At the WC level, TiSnSi2O8 (P3, no. 143) (at 1.5 GPa) shows a calculated bandgap energy of 3.67 eV. According to HSE06@PBE, Rb2AgInCl6 double perovskite has a calculated bandgap energy of 2.24 eV.